First-principles data

We ran DFT-r2SCAN on C on O's site next to F on O's site in monoclinic HfO2 in P21/c (in its lowest form at each charge) (remark: its two charges lie on unlike sites or axes; not checked against measurements) and found that its transition level (−1/+2) above E$_{v}$ is 1.96 eV, its pressure coefficient of the energy separation from the VBM up to the (+2/-1) level is 13 meV/GPa and its pressure dependence of the (+2/-1) level depth below E$_{C}$, d(E$_{C}$ − E$_{T}$)/dP is -7 meV/GPa.